According to PBE+D3(BJ), a sheet of GeScSbSe4 (two layers, turned 180°, Se over Se) (remark: doubtful) has a CBM depth below vacuum of 4.85 eV.
According to PBE+D3(BJ), a two-dimensional (2D) nanosheet of In2SeS (two layers, turned 180°, Se over In) (remark: doubtful) has a CBM depth below vacuum of 4.84 eV.
According to LDA, a sheet of Sb2Se2Te (two layers, parallel, Se over Se) (remark: doubtful) has a CBM depth below vacuum of 4.30 eV.
According to PBEsol, a sheet of WTe2 (two layers, turned 180°, Te over W) has a CBM depth below vacuum of 3.68 eV.
At the PBE+D3(BJ) level, a two-dimensional (2D) nanosheet of MoSTe (remark: doubtful) shows a CBM depth below vacuum of 4.76 eV.
According to PBEsol, a sheet of MoSSe (remark: doubtful) has a CBM depth below vacuum of 4.44 eV.
According to r²SCAN+rVV10, a two-dimensional (2D) nanosheet of BiSbSeTe2 (two layers, turned 180°, Te over Sb) (remark: doubtful) has a CBM depth below vacuum of 4.34 eV.
According to MS2, a sheet of MoTe2 (two layers, parallel, Te over Te) has a CBM depth below vacuum of 3.88 eV.
According to r²SCAN+rVV10, a two-dimensional (2D) nanosheet of InS (two layers, turned 180°, S over In) has a CBM depth below vacuum of 4.55 eV.
At the PBEsol level, a two-dimensional (2D) nanosheet of InSe (two layers, parallel, Se over a hollow) shows a CBM depth below vacuum of 4.46 eV.
According to r²SCAN+rVV10, a two-dimensional (2D) nanosheet of WS2 (two layers, parallel, S over S) has a CBM depth below vacuum of 3.95 eV.
At the HSEsol level, a two-dimensional (2D) nanosheet of GaTe (two layers, turned 180°, Te over Ga) shows a CBM depth below vacuum of 3.95 eV.
At the PBEsol+D3 level, a two-dimensional (2D) nanosheet of GaInSSe (two layers, turned 180°, Se over a hollow) shows a CBM depth below vacuum of 4.56 eV.
At the r2SCAN level, a two-dimensional (2D) nanosheet of WSTe (two layers, parallel, S over W) (remark: doubtful) shows a CBM depth below vacuum of 3.00 eV.
According to HSE06@PBE, a two-dimensional (2D) nanosheet of ZrSSe has a CBM depth below vacuum of 4.74 eV.
At the HSE06 level, a sheet of LuTlPI (two layers, turned 180°, Tl over Lu) (remark: doubtful: the run may have ended in a false, metastable or unconverged electronic or spin state) shows a CBM depth below vacuum of 4.24 eV.
According to r²SCAN+D3(BJ), a two-dimensional (2D) nanosheet of GaInSe2 (two layers, parallel, Se over Ga) (remark: doubtful) has a CBM depth below vacuum of 4.23 eV.
At the WC level, a two-dimensional (2D) nanosheet of PtSe2 shows a CBM depth below vacuum of 4.32 eV.
At the r2SCAN level, a two-dimensional (2D) nanosheet of WSSe (two layers, parallel, Se over S) (remark: doubtful) shows a CBM depth below vacuum of 4.67 eV.
At the rev-vdW-DF2 level, a two-dimensional (2D) nanosheet of SnSe2 (two layers, turned 180°, Se over Se) shows a CBM depth below vacuum of 5.58 eV.
At the PBE+D3(BJ) level, a two-dimensional (2D) nanosheet of InTe (two layers, turned 180°, Te over a hollow) shows a CBM depth below vacuum of 4.03 eV.
At the PBE+D3(BJ) level, a two-dimensional (2D) nanosheet of ZrNBr (two layers, turned 180°, Br over Br) shows a CBM depth below vacuum of 4.64 eV.
According to r²SCAN+rVV10, a sheet of MoS2 (two layers, parallel, S over S) has a CBM depth below vacuum of 4.23 eV.
At the LDA level, a sheet of ZrS2 (two layers, turned 180°, S over S) shows a CBM depth below vacuum of 5.69 eV.
According to PBE+D3(BJ), a two-dimensional (2D) nanosheet of BiSbTe3 (two layers, turned 180°, Te over Te) (remark: doubtful) has a CBM depth below vacuum of 4.20 eV.
According to HSEsol, a two-dimensional (2D) nanosheet of PbI2 (two layers, parallel, I over I) has a CBM depth below vacuum of 3.80 eV.
According to r²SCAN+D3(BJ), a two-dimensional (2D) nanosheet of CuI (two layers, turned 180°, I over a hollow) has a CBM depth below vacuum of 2.59 eV.
At the rSCAN level, a two-dimensional (2D) nanosheet of PtO2 (two layers, parallel, O over a deeper O) shows a CBM depth below vacuum of 5.62 eV.
At the HSE06 level, a two-dimensional (2D) nanosheet of BiSbSTe2 (two layers, parallel, Te over Sb) (remark: doubtful) shows a CBM depth below vacuum of 5.52 eV.
At the PBE+D3(BJ) level, a two-dimensional (2D) nanosheet of Ga2SeS (two layers, parallel, S over a hollow) (remark: doubtful) shows a CBM depth below vacuum of 3.76 eV.
According to LDA, a two-dimensional (2D) nanosheet of NiClBr (two layers, turned 180°, Cl over Ni) (remark: doubtful) has a CBM depth below vacuum of 5.26 eV.
According to PBE+D3(BJ), a sheet of PtTe2 has a CBM depth below vacuum of 4.02 eV.